Computed values

compound  case  theory  remark  energy change from the stoichiometric interface (relative to O2 and F2 at 0 K, uncorrected) [eV per O replaced]
RuO$_{2}$/o-Hf$_{0.5}$Zr$_{0.5}$O$_{2}$/RuO$_{2}$ stack in short circuit ((001)-oriented Pca2_1 film, O-terminated (100) electrodes)  8 cation planes thick, ordered alloy, rutile RuO2 strained to fit the film, abrupt single-domain model, polarization counted from cubic fluorite, with 1/2 O removed and 1/2 F added for each outermost cation at its top interface, polarized away from the top interface  LDA on r2SCAN+rVV10 geometries  not checked against measurements; an energy is sensitive to spin; the reference film became distorted at an interface; includes any change in the interface's reconstruction  -1.51
orthorhombic (Pca2_1) HfO$_{2}$(111) ferroelectric capacitor with Ru(0001) electrodes at zero bias  6 cation planes thick, hcp Ru strained to fit the film, abrupt single-domain model, polarization counted from cubic fluorite, with 1/2 O removed and 1/2 F added for each outermost cation at its top interface, polarized toward the top interface  PBEsol with a finer k-mesh on r2SCAN+rVV10 geometries  not checked against measurements; includes any change in the interface's reconstruction  -0.05
orthorhombic (Pca2_1) ZrO$_{2}$(001) ferroelectric capacitor with W(110) electrodes at zero bias  8 cation planes thick, bcc W strained to fit the film, abrupt single-domain model, polarization counted from cubic fluorite, with 1/2 O removed and 1/2 F added for each outermost cation at its top interface, polarized toward the top interface  r2SCAN+rVV10  not checked against measurements; includes any change in the interface's reconstruction  0.18
a shorted capacitor of polar (Pca21) ZrO2 (001) between Ti-ended TiN(111) electrodes  8 cation planes thick, rock-salt TiN strained to fit the film, abrupt single-domain model, polarization counted from cubic fluorite, with 1/2 O removed and 1/2 F added for each outermost cation at its top interface, polarized away from the top interface  r2SCAN+rVV10  not checked against measurements; includes any change in the interface's reconstruction  0.91